{"formula": "YbAl2Ge2", "sg": "P-3m1", "xc": "r2SCAN meta-GGA", "calculated band gap [eV]": 0.00}
{"formula": "CaPdIn4", "sg": "Cmcm", "xc": "r2SCAN meta-GGA", "solar absorptivity of a planar surface [%]": 29, "plasmonic figure of merit −ε′/ε″ at 633 nm": 0.67, "R at 633 nm [%]": 71, "visible light transmittance of a film 10 nm thick [%]": 21}
{"formula": "tetragonal Ta2AuBe2", "sg": "P4/mbm", "case": "element: Au", "xc": "PBEsol, harmonic", "lowest zone-centre optic phonon wavenumber calculated with PBEsol (negative when imaginary) [cm⁻¹]": 104, "GGA-PBEsol frequency of the top Gamma-point phonon excluding the LO shift [cm⁻¹]": 632, "lowest phonon frequency at cell-doubling q-points (PBEsol, negative if imaginary) [cm⁻¹]": 79, "most negative imaginary-mode wavenumber calculated with the PBEsol functional (0 if none) [cm⁻¹]": 0, "highest phonon frequency calculated with PBEsol [cm⁻¹]": 632, "average phonon frequency (PBEsol) [cm⁻¹]": 295}
{"formula": "Ba2PdHg", "sg": "Fm-3m", "xc": "linear response in PBEsol", "dimensionless e-ph coupling constant": 0.67}
{"formula": "orthorhombic LiB6", "sg": "Cmmm", "xc": "HSE06 hybrid DFT", "calculated band gap [eV]": 2.10}
{"formula": "cubic WFeGe", "sg": "F-43m", "xc": "HSE06 hybrid DFT", "calculated min. direct gap [eV]": 1.79}
{"formula": "orthorhombic NaBaBr3", "sg": "Cmcm", "xc": "r2SCAN meta-GGA", "calculated min. direct gap [eV]": 4.92}
{"formula": "tetragonal Cu3In3Te4I4", "sg": "P-4", "xc": "r2SCAN+rVV10", "electron density-of-states effective mass [m_0]": 0.16, "smallest principal value of the conduction-band effective mass tensor [m_0]": 0.15, "m*e along the heaviest axis [m_0]": 0.23, "energy of the next band above the CBM at the same k-point, relative to the CBM [eV]": 0.48, "hole density-of-states effective mass [m_0]": 2.01, "effective hole mass mh* along the direction of smallest mass [m_0]": 0.62}
{"formula": "cubic Re3Ge3As4", "sg": "Im-3m", "xc": "r2SCAN meta-GGA", "magnetization M [μ_B/atom]": 0.00}
{"formula": "trigonal Ca2SBr2", "sg": "P-3m1", "xc": "r2SCAN+rVV10", "electron density-of-states effective mass [m_0]": 1.66, "smallest principal value of the conduction-band effective mass tensor [m_0]": 0.55, "m*e along the heaviest axis [m_0]": 1.22, "energy of the next band above the CBM at the same k-point, relative to the CBM [eV]": 2.01, "hole density-of-states effective mass [m_0]": 1.43, "effective hole mass mh* along the direction of smallest mass [m_0]": 0.67}
{"formula": "tetragonal LaNi2P2", "sg": "I4/mmm", "xc": "PBEsol, quasi-harmonic to first order", "orientationally averaged linear TEC α at T = 300 K (GGA-PBEsol) [10⁻⁶/K]": 14.9, "PBEsol mean coefficient of linear thermal expansion (CLTE) between 300 and 1000 K [10⁻⁶/K]": 15.9, "Grüneisen γ (PBEsol, 300 K)": 2.23, "thermal pressure coefficient αK_T at 300 K (PBEsol) [MPa/K]": 5.72}
{"formula": "AgPbOBr", "sg": "P4/nmm", "xc": "r2SCAN meta-GGA", "optical dielectric constant": 5.69}
{"formula": "tetragonal Cd6Se5Br2", "sg": "I-4m2", "xc": "r2SCAN+D4", "cell volume per atom [Å3/atom]": 29.7}
{"formula": "hexagonal BaPtC3", "sg": "P6/mmm", "xc": "r2SCAN meta-GGA", "density ρ [g/cc]": 7.50, "cohesive energy of the solid [eV/atom]": 6.49, "density of states at the Fermi level [per eV per atom]": 0.313}
{"formula": "cubic Ba2TiSnO6", "sg": "Fm-3m", "xc": "HSE06 hybrid DFT", "magnetization M [μ_B/atom]": 0.00}
{"formula": "orthorhombic Ag3Ga", "sg": "Pmmn", "xc": "linear response in r2SCAN", "dimensionless e-ph coupling constant": 0.49}